## amorphous SiO2 surface at a coverage of 4.1 Si-CH3 groups per nm², C atom (bonded to H, C and N; one of 2 alike) of intact adsorbed 1,3-dimethylimidazol-2-ylidene, coverage 0.69 per nm²
r2SCAN ΔSCF on r2SCAN+rVV10 geometries results
remark: its lab check passed, but had no case like this; one small patch, and a learned potential made the glass
core-level C 1s binding energy (from the vacuum level of the adsorbate-free surface, calibrated to one measured line): 291.39 eV